Simulation summary

According to GGA-PBE, the neutral V_La defect in L12 lanthanum tristannide (La-rich environment, 32 atoms per supercell) (remark: doubtful: it includes the strain energy of another functional's geometry) has a formation enthalpy of 1.8 eV.
At the r²SCAN level, a (110)-oriented surface of Ti3CoPd2Ge3 (Amm2) (t_film = 5.3 Å) shows an average DOS within approximately ±0.2 eV of the Fermi level of 0.673 states/eV per atom.
According to WC, HfGeO4 (P2/c) has a conduction-band effective mass of 0.51 m₀.
According to GGA-PBEsol, the Cl_S defect in cattierite (cobalt disulfide) (site fraction 1/16) has an a of 5.412 Å, an average bond length at the dopant site (4 nearest neighbors) of 2.394 Å and a per-atom volume change ΔV/V0 of 0.752 %.
At the LDA level, the (100) surface of Na3In (I4/mmm) (9.7 Å film) shows a work function φ of 2.9 eV.
According to PBE+D3(BJ), HfSSe (P2/m) has an a of 5.958 Å, a lattice constant b of 3.653 Å and a unit-cell parameter c of 6.323 Å.
At the LDA level, a (101)-oriented surface of SrCo2As2 (I4/mmm) (t_film = 3.7 Å) shows an average DOS within approximately ±0.2 eV of the Fermi level of 1.052 states/eV per atom, a spin polarization ratio near the Fermi energy of -54.86 % and a largest local magnetic moment (spin contribution) of 0.653 μ_B.
At the GGA-PBEsol level, a (001) slab of Fe4Ni (thickness of about 7 Å, with substitution of the outermost Fe by Mn) shows a magnetic moment of 1.2 Bohr magnetons per atom.